{"formula": "ZrIrCoAl intermetallic", "sg": "F-43m", "case": "+2.4% biaxial strain in the (001) plane, other dimensions held", "xc": "DFT-r2SCAN", "mean NN distance [Å]": 2.740, "shortest Ir–neighbor distance in the first coordination shell [Å]": 2.740, "distance from iridium to the furthest atom in its first coordination sphere [Å]": 2.740}